alpha-quartz germanium dioxide, carbon at an interstitial site by DFT-HSE06 -> nearest-neighbour distance dNN of C (neighbour: O), charge +4 1.27 Å, nearest-neighbour distance dNN of C (neighbour: O), charge +2 1.11 Å, nearest-neighbour distance dNN of C (neighbour: O), charge 0 1.19 Å
Ge(111):Cl with one Cl per top Ge, etch step (*Ge)3GeCl + HCl(g) → (*Ge)2GeCl2 + *GeH (HCl breaking the Ge-Ge back bond), periodic surface cell, 1.25 nm² in area by transition-state theory on rev-vdW-DF2//r2SCAN+rVV10 (remark: r2SCAN+rVV10 missed its lab check on barriers) -> log10 of the gas-surface reaction rate per open site in s⁻¹ at 1 Torr and 25 °C, gas phase as the initial state -35.3, log10 of the gas-surface reaction rate per open site in s⁻¹ at 1 Torr and 250 °C, gas phase as the initial state -19.1, log10 of the gas-surface reaction rate per open site in s⁻¹ at 1 Torr and 600 °C, gas phase as the initial state -10.3, common logarithm of the elementary-step rate constant in s⁻¹ at 25 °C, referenced to the adsorbed state -28.7
polar dissociation of an isolated SiF2(OH)2 molecule to SiF2(OH)⁺ and OH⁻ by electron impact by r2SCAN-D4//ωB97X-D3(BJ) (remark: not checked against measurements) -> Eth (thermochemical, 0 K) 12.41 eV
aluminum arsenide in #216, 1/2[1-10](111) slip, on the shuffle plane, hole density nh = 10×10²⁰ /cm³ (free carriers) by DFT-r2SCAN -> modulus of the Burgers vector for this slip 4.016 Å
amorphous Al2O3 with 7.2 OH per nm², reaction O-H* + MoO2Cl2 → O-MoO2Cl* + HCl at a full inhibitor layer of butyltrihydroxysilane (bound by Si(nBu)(OH)3 + OH* → SiC4H11O3* + H2O; 3.6 per nm²), less one molecule per cell,, 1.11 nm² cell by ωB97M-V//r2SCAN+rVV10 (remark: not checked against measurements; one patch of a glass that a learned potential made; the separated products may be too high; the slab has a lower form) -> reaction energy from the separated reactants to the separated products -0.48 eV
pentamolybdenum trisilicide in #140, migration of a lattice Si atom into a neighboring V_Si site, diffusion step between symmetry-related 8h Si positions 3.33 Å apart, shift of 0.17, -0.17, -0.5 in fractions of a, b, c by RPBE (remark: not checked against measurements) -> activation barrier for the jump 2.76 eV
amorphous HfO2 film on amorphous Al2O3, interstitial H (charge +1; 4.7 Å into the amorphous HfO2 from the interface; nearest its centre are H at 0.0 Å, O at 1.0 Å and O at 1.5 Å) in a stack by PBEsol on HSE06 geometries (remark: atoms' shifts narrowly missed their lab check; one small model of the interface) -> defect-induced Hf 4f core-level binding-energy shift without final-state effects, for an individual atom 2.7 Å from the defect centre 0.32 eV, defect-induced O 1s core-level binding-energy shift without final-state effects, for an individual atom 2.8 Å from the defect centre 0.08 eV, defect-induced O 1s core-level binding-energy shift without final-state effects, for an individual atom 2.9 Å from the defect centre 0.14 eV, defect-induced initial-state Hf 4f binding-energy shift for one atom 3.0 Å from the defect center (lower-valued of 2 site types at that distance) 0.13 eV, initial-state Hf 4f core-level shift (CLS) in binding energy due to the defect for a single atom at 3.0 Å from its centre (higher in value of 2 inequivalent sites there) 0.27 eV, defect-induced initial-state O 1s binding-energy shift for one atom 3.1 Å from the defect center (lower-valued of 2 site types at that distance) 0.14 eV
H-passivated Si(110) slab, one H per top Si atom, with 4.8 HF per square nanometre adsorbed on it, removal of one surface atom as SiF3(g), periodic surface cell, 1.25 nm² in area by r2SCAN+rVV10 (remark: not checked against measurements; a rebuilt layer, which a real surface needn't reach; an upper bound) -> ΔE_removal at the most favorable site found, with any ligands drawn from the surface 3.02 eV
β-Si3N4(0001) with 6.0 NH2 and 6.0 NH per nm², after replacing 2.0 NH2 per nm² by F, 1.50 nm² cell by RPBE//r2SCAN+rVV10 -> vacuum-level shift ΔE_vac from the unmodified surface, with the slab-interior potential as reference 0.54 eV
hydroxylated monoclinic HfO2 (001) slab, 7.6 bridging OH per nm², 1.9 OH per nm² replaced by Cl, reaction OH(surface) + HCl(g) → Cl(surface) + H2O(g), periodic surface cell, 1.05 nm² in area by r2SCAN+rVV10 (remark: not checked against measurements) -> avg. reaction energy, zero to current coverage 0.01 eV, mean energy change of the reaction on going from 0.9 nm⁻² to this coverage -0.07 eV
CCHCC* → CHC* + C2* on W(110) by optB88-vdW//rev-vdW-DF2 (remark: the same calculation in rev-vdW-DF2 missed its lab check) -> transition-state energy relative to the adsorbed reactant 0.31 eV
amorphous In-Ga-Zn oxide (In:Ga:Zn = 10:1:1), O atom (neighbours Ga at 1.86 Å (which has 4 O), In at 2.06 Å (5 O), In at 2.17 Å (3 O); 3.22 Å from the defect) at an O vacancy (charge 0; the missing O was bonded to 3 In; nearest metals In at 1.4 Å, In at 2.1 Å, In at 2.2 Å, In at 3.2 Å and In at 3.6 Å) by HSE06 on r2SCAN geometries (remark: such values missed their lab check; a learned potential made the glass) -> ¹⁷O quadrupolar coupling constant C_Q 6.25 MHz, ηQ 0.36